Calculated properties

When HfMgSc2 [#187] is calculated with r2SCAN meta-GGA, the formation energy is 0.03 eV atom⁻¹.
We ran G₀W₀@r2SCAN, before the exciton on As3In5S3 [#25] and found that its calculated G₀W₀ quasiparticle gap (excitonic effects neglected) is 1.12 eV.
When interstitial H in Er2MgTe4 [Fd-3m] is calculated with the study of a defect (r2SCAN+rVV10, against HSE06's band edges), the formation energy of the defect with the Fermi level at mid-gap, under growth conditions that favour it is 1.66 eV and the ΔE_form(H_i, q = +1) at the VBM is 1.01 eV.
We ran HSE06 hybrid DFT on Mg2GaPN4 [Pmn21] and found that its net spin moment is 0.00 μ_B/atom.
When BiLa2Pt2 [#127] is calculated with r2SCAN meta-GGA, the elongation of the equilibrium crystal shape is 1, the flatness of the minimum-surface-energy crystal shape is 1.18, the percentage of total facet area from the dominant form in the equilibrium morphology is 37 %, the ⟨γ⟩_Wulff is 0.832 J m-2, the formation energy of a 5-nanometer particle is -1.023 eV atom⁻¹ and the equilibrium morphology sphericity is 0.94.
In the lab, MgF2 (P42/mnm) shows an optical gap of 11.8 eV (single crystal, approximate one-photon absorption edge). When pyrite-type magnesium fluoride is calculated with HSE06 hybrid DFT, the calculated band gap E_g is 9.47 eV.
We ran r2SCAN meta-GGA on CoHf15Ir16La8 [#115] and found that its site magnetic moment (max.) is 2.09 Bohr magnetons, its net magnetization is 0.00 T, its Fermi-level spin polarization magnitude is 0.00 % and its energy gain of the FM state over the most stable alternative spin configuration is -5 meV per magnetic atom.
We ran r2SCAN+rVV10 on KLuTe2 [#166] and found that its shear modulus μ is 22 GPa and its Young's modulus E is 54 GPa.
We ran r2SCAN meta-GGA on the murdochite-type MnNi6O8(100) surface [#225] and found that its r2SCAN-calculated adsorption energy E_ads for H2O is -0.75 eV.
When MgN2Nb [#194] is calculated with r2SCAN meta-GGA, the atomic volume is 10.4 Å^3/atom.
We ran HSE06+D3 on S6TiZr [#6] and found that its calculated smallest direct gap is 1.48 eV, its calculated E_g (with SOC) is 1.44 eV, its ρ_calc is 3.70 g/cm3 and its E_hull (compound itself excluded from the hull) is 19 meV per atom.
When BaGd2Se6 [#71] is calculated with r2SCAN meta-GGA, the ρ_calc is 5.99 g/cm3, the E_hull (compound itself excluded from the hull) is 46 meV per atom and the cohesive energy is 4.53 eV atom⁻¹.
When the SnYZr(001) surface [#129] is calculated with r2SCAN+rVV10, the specific surface energy is 0.89 J m-2.
We ran r2SCAN+rVV10 on Ag4Cd8La [#139] and found that its ρ_calc is 9.07 g/cm3, its E_hull (compound itself excluded from the hull) is 10 meV per atom, its cohesive energy is 2.30 eV atom⁻¹ and its density of states at the Fermi level is 0.45 per eV per atom.
When Ga2Mg3Se6 [#5] is calculated with HSE06 hybrid DFT, the calculated band gap E_g is 2.83 eV.
When Y5Sb4Se [Immm] is calculated with r2SCAN meta-GGA, the net spin moment is 0.00 μ_B/atom.
When RuSi2 [#12] is calculated with r2SCAN meta-GGA, the atomic volume is 13.9 Å^3/atom.
When Cd2MgSe3 [#44] is calculated with r2SCAN meta-GGA, the formation energy is -1.00 eV atom⁻¹.
When CInZr2 MAX phase is calculated with r2SCAN meta-GGA, the net spin moment is 0.00 μ_B/atom.
When PbScTi2 [#63] is calculated with DFT (PBEsol), the formation energy is -0.28 eV atom⁻¹.
We ran r2SCAN+rVV10 on HgSnF6 [R-3] and found that its net spin moment is 0.00 μ_B/atom.
We ran r2SCAN+rVV10 on the Ag8Cd3Ge4HfSe4Te12(010) surface [#8] (remark: perhaps lowered by a distortion) and found that its specific surface energy is 0.30 J m-2.
We ran HSE06+D3 on LiN2P [#122] and found that its calculated band gap E_g is 5.10 eV.
When the (0001) surface of Bi6O8S [R-3] is calculated with r2SCAN meta-GGA, the specific surface energy is 0.23 J m-2.
We ran r2SCAN, against HSE06's band edges on Pd_Al in zinc-blende aluminum phosphide [#216] and found that its donor depth below E_c is 1.59 eV, its acceptor transition level relative to the valence band maximum is 1.24 eV, its defect emission peak energy is 1.09 eV and its classical barrier for nonradiative carrier capture is 1.96 eV.
We ran HSE06 hybrid DFT on BiGd7Nb8O32 [#5] and found that its calculated E_g (with SOC) is 4.48 eV.
We ran r2SCAN meta-GGA on As4Cd2Sn [#62] and found that its atomic volume is 26.3 Å^3/atom.
We ran r2SCAN+U on Ca2CoNbO6 [#14] and found that its atomic volume is 11.0 Å^3/atom.
We ran r2SCAN meta-GGA on nickel cobalt sulfide [#227] and found that its formation energy is -0.54 eV atom⁻¹.
When K2CuVSe4 [Fddd] is calculated with HSE06 hybrid DFT, the calculated band gap E_g is 1.93 eV.
When Sr2ScSbO6 [P21/c] is calculated with HSE06 hybrid DFT, the electronic dielectric constant is 3.71, the lowest optical phonon frequency at Γ is 76 cm-1 and the highest Γ-point phonon frequency including LO–TO splitting is 789 cm-1.
When alpha-zirconium tungstate is calculated with r2SCAN meta-GGA, the r2SCAN high-frequency relative permittivity is 3.38.